Calculated properties

a-SiO$_{2}$ with CH$_{3}$ bonded to surface Si at 4.1 groups/nm², C atom (in C12H28HfO4; bonded to 3 H and C; one of 8 alike) of reacted Hf(OiPr)4 (split into C9H21HfO3 (on O) and C3H7O (on Si)), at a coverage of 0.34/nm² by HSE06 ΔSCF on r2SCAN+rVV10 geometries (remark: not checked against measurements; one small patch, and a learned potential made the glass; other products may be lower) → core-level C 1s binding-energy shift (relative to C bonded to 3 H and C in gaseous Hf(OiPr)4) -0.25 eV
hydroxyl-terminated α-Al$_{2}$O$_{3}$(0001) at a bridging OH coverage of 15.3 nm⁻², C atom (in a molecule with no bond to the surface; bonded to H, 2 C and Ru; C-C 1.43 to 1.52 Å, C-Ru 2.16 Å; one of 4 alike) of intact adsorbed (benzene)(1,3-cyclohexadiene)ruthenium, at a coverage of 0.73/nm² by r2SCAN ΔSCF on r2SCAN+rVV10 geometries (remark: not checked against measurements) → core-level C 1s binding-energy shift (relative to C bonded to H, 2 C and Ru in gaseous Ru(C6H6)(chd), a mean over 4 such atoms) -1.11 eV, initial-state part of the C 1s shift (relative to C bonded to H, 2 C and Ru in gaseous Ru(C6H6)(chd), a mean over 4 such atoms) -0.37 eV, final-state (screening) part of the C 1s shift (relative to C bonded to H, 2 C and Ru in gaseous Ru(C6H6)(chd), a mean over 4 such atoms) -0.74 eV
OH-terminated m-HfO$_{2}$($\bar{1}$11) (terminal OH: 2.3 nm⁻², bridging OH: 2.3 nm⁻²), C atom (bonded to H, 2 C and Hf; one of 5 alike) of intact adsorbed HfCp(NMe2)3, at a coverage of 0.76/nm² by HSE06 ΔSCF on r2SCAN+rVV10 geometries (remark: not checked against measurements) → C 1s CLS (zero at C attached to H, 2 C and Hf in gas-phase Hf(C5H5)(NMe2)3) 0.04 eV
(0001) face of ruthenium with 25% of its hcp hollows filled by oxygen in a 2×2 superstructure, C atom (bonded to 3 H and Si; C-Si 1.86 Å; one of 2 alike) of intact adsorbed SiMe3(NMe2), at a coverage of 0.99/nm² by PBEsol ΔSCF on r2SCAN+rVV10 geometries (remark: not checked against measurements; the hole is probably overscreened in this small cell) → core-level C 1s binding-energy shift (relative to C bonded to 3 H and Si in gaseous SiMe3(NMe2), after adding the adsorbate-free surface's work function) -0.11 eV